Computed values

At the hybrid DFT (HSE06) level, sulfur adatom on a single layer of InSe in vacuum, with no substrate (remark: the defect holds the carrier little better than the perfect sheet does; the same atoms are lower as another defect; such values missed their lab check) shows a (1+/0) defect level above the top of the valence band of -0.13 eV, a (1+/0) defect level below the bottom of the conduction band of 2.39 eV and an ε(+1/0) − E_vac of -6.56 eV. According to HISS, substitutional fluorine on the oxygen site in Si₂N₂O (space group Cmc2₁) (N↑ − N↓ equivalent to 1 μB at q = 0 and 0 μB at q = -1, higher-lying local minimum at q = -1) (remark: one charge is never the lowest (negative U); this method missed its lab check) has a (0/1-) defect level above the top of the valence band of 5.22 eV and a (0/1-) defect level below the bottom of the conduction band of 2.21 eV. According to hybrid DFT (HSE06), the complex formed by a substitutional aluminum impurity and a substitutional magnesium impurity in diamond (C) (most stable configuration of each charge state) has a (1+/0) defect level above the top of the valence band of 0.83 eV, a rate of change with pressure of ET − EV for the (+1/0) level of -3 meV/GPa and a pressure coefficient of the energy separation from the (+1/0) level up to the CBM of 8 meV/GPa. According to PBEsol on r2SCAN geometries, an excess Y atom dissolved in OSG (SiCOH) with 1 methyl : 3 Si (averaged over cells with only the lowest-energy site of each counted) (remark: not checked against measurements; the glass is a bond-switching model) has a (2+/1+) defect level above the top of the valence band of 1.28 eV and a (1+/0) defect level above the top of the valence band of 4.37 eV. At the DD-r2SCAN level, substitutional gold on the titanium site in tetragonal SrTiO₃ (overall spin moment 1 μB when the defect charge is 0, 0 μB when it is -1) (remark: one charge is never the lowest (negative U); depends on the cell's size; may include a distortion of the host itself) shows a (0/1-) defect level above the top of the valence band of 2.05 eV and a (0/1-) defect level below the bottom of the conduction band of 1.70 eV. At the r2SCAN with HSE06 band edges level, Pd on Sc's site in ScAl7N8 (space group Cm) (an ordered alloy) (remark: less sure for a partly filled d or f shell; the host's gap may be too narrow) shows a (1-/2-) defect level above the top of the valence band of 3.81 eV and a (1-/2-) defect level below the bottom of the conduction band of 1.54 eV. At the r2SCAN with HSE06 band edges level, interstitial Si in zinc-blende ZnS (space group F-43m) (remark: a lower state may be missing; the host's gap may be too narrow) shows a (0/1-) defect level above the top of the valence band of 2.87 eV and a (0/1-) defect level below the bottom of the conduction band of 0.50 eV. At the hybrid DFT (HSE06) level, arsenic at an interstitial site in GaAlSb₂ (space group P4̄m2) (atomically ordered alloy) (remark: a lower state may be missing; spin-orbit coupling matters here, and is left out; this method missed its lab check) shows a (1+/1-) defect level above the top of the valence band of 0.53 eV and a (1+/1-) defect level below the bottom of the conduction band of 0.57 eV. According to DFT (r2SCAN), the complex formed by substitutional gallium on the magnesium site and an oxygen-site vacancy in B1 MgO (most stable configuration of each charge state) (remark: not checked against measurements) has a (0/1-) defect level above the top of the valence band of 5.16 eV, a rate of change with pressure of ET − EV for the (0/-1) level of 44 meV/GPa and a pressure coefficient of the energy separation from the (0/-1) level up to the CBM of 17 meV/GPa. At the hybrid DFT (HSE06) level, substitutional niobium on the zinc site in MgZn₇Se₈ (space group F4̄3m) (alloy with ordered site occupancy, 4b crystallographic site with 4 adjacent selenium atoms, 2.47 Å away on average) (remark: less sure for a partly filled d or f shell; a charge may not be stable; the host's gap may be too narrow) shows a (3+/2+) defect level above the top of the valence band of 0.02 eV and a (3+/2+) defect level below the bottom of the conduction band of 2.48 eV. At the hybrid DFT (HSE06) level, Ni on Ga's site in Ga7AlAs8 (space group F-43m) (an ordered alloy, on the 4a site with 4 As neighbours at a mean 2.46 Å) (remark: spin-orbit coupling matters here, and is left out; less sure for a partly filled d or f shell; a charge may not be stable; this method missed its lab check) shows a (1-/2-) defect level above the top of the valence band of 1.29 eV and a (1-/2-) defect level below the bottom of the conduction band of 0.19 eV. At the DFT (r2SCAN) level, the complex formed by substitutional gallium on the aluminum site and an aluminum-site vacancy in wurtzite AlN (overall spin moment 2 μB when the defect charge is -1, 1 μB when it is -2) (remark: this method missed its lab check) shows a (1-/2-) defect level above the top of the valence band of 1.89 eV and a (1-/2-) defect level below the bottom of the conduction band of 3.01 eV. According to r2SCAN+rVV10 + spin-orbit coupling, CH₃ substituting for Te in freestanding monolayer 2H-MoTe₂ (remark: the same atoms are lower as another defect; such values missed their lab check) has a (1+/0) defect level above the top of the valence band of 0.44 eV, a (1+/0) defect level below the bottom of the conduction band of 0.60 eV, an ε(+1/0) − E_vac of -4.51 eV, a (0/1-) defect level above the top of the valence band of 1.02 eV, a (0/1-) defect level below the bottom of the conduction band of 0.02 eV and an ε(0/-1) − E_vac of -3.93 eV. At the DD-RSH-CAM level, substitutional yttrium on the magnesium site in MgAl₂O₄ spinel (space group Fd3̄m) (remark: a lower state may be missing; the host's gap may be too wide; the carriers may be the host's own; this method missed its lab check) shows a (1+/1-) defect level above the top of the valence band of 8.75 eV and a (1+/1-) defect level below the bottom of the conduction band of 0.49 eV. At the DD-RSH-CAM level, substitutional palladium on the aluminum site in GaAl₇N₈ (space group Cm) (chemically ordered alloy, 2a site, 4 N neighbors, mean bond length 1.90 Å) (remark: less sure for a partly filled d or f shell) shows a (2+/1+) defect level above the top of the valence band of 0.45 eV, a (2+/1+) defect level below the bottom of the conduction band of 5.54 eV, a (1+/0) defect level above the top of the valence band of 1.30 eV, a (1+/0) defect level below the bottom of the conduction band of 4.68 eV, a (0/1-) defect level above the top of the valence band of 2.86 eV and a (0/1-) defect level below the bottom of the conduction band of 3.13 eV. At the DD-r2SCAN level, the complex formed by substitutional gallium on the silicon site and substitutional vanadium on the silicon site in 4H-SiC (most stable configuration of each charge state) (remark: not checked against measurements) shows a (0/1-) defect level above the top of the valence band of 1.71 eV, a rate of change with pressure of ET − EV for the (0/-1) level of 14 meV/GPa and a pressure coefficient of the energy separation from the (0/-1) level up to the CBM of -11 meV/GPa.